With rev-vdW-DF2, we obtain for the band of the antisymmetric N-C stretch of CH3 bonded to N (mixed with the rock of CH3 bonded to N; the lower in wavenumber of 2 such; one mode per cell) at the reacting site after the step O-SiMe3* + ZrCp(NMe2)3 → O-Zr(C5H5)(NMe2)2* + SiMe3(NMe2) (earlier: SiMe3(NMe2) binds at O-H and loses NMe2 as HNMe2) on α-cristobalite SiO2(101) with 4.9 single silanols per nm² (1.6 nm² cell) (remark: such values missed their lab check in r2SCAN+rVV10; the product may have lower forms) a harmonic frequency of 1110 cm-1.